Simulation summary

Calculations on BaLaAgSeS2 (space group Cmcm) with r2SCAN + SOC yield an intrinsic σ/τ along the a axis at 900 K of 2.5e-05 ×10¹⁸ per Ω m s, a σbb/τ at zero doping and T = 900 K of 9.6e-06 ×10¹⁸ per Ω m s and an intrinsic c-axis conductivity per unit relaxation time (σc/τ) at T = 900 K of 1.3e-05 ×10¹⁸ per Ω m s. Calculations on monoclinic Ba2P7Cl (space group P21/m, monoclinic) with HSE06 + SOC yield an intrinsic conductivity per unit relaxation time (σ/τ) along the best-conducting principal axis at T = 900 K of 6.1e-05 ×10¹⁸ per Ω m s, an electrical conductivity divided by relaxation time (undoped, second-best conducting axis, 900 K) of 1.2e-05 ×10¹⁸ per Ω m s and a σ3/τ (undoped, 900 K) of 9.2e-06 ×10¹⁸ per Ω m s. With HSE06 + SOC, we obtain for trigonal BaMg5Sb4 (space group P-3m1, trigonal) an intrinsic σ/τ along the a axis at room temperature of 5.9e-06 ×10¹⁸ per Ω m s and an intrinsic c-axis conductivity per unit relaxation time (σc/τ) at room temperature of 8.4e-06 ×10¹⁸ per Ω m s. With r2SCAN + SOC, we obtain for α-vanadium pentoxide a σ/τ at zero doping and T = 900 K of 3.6e-05 ×10¹⁸ per Ω m s.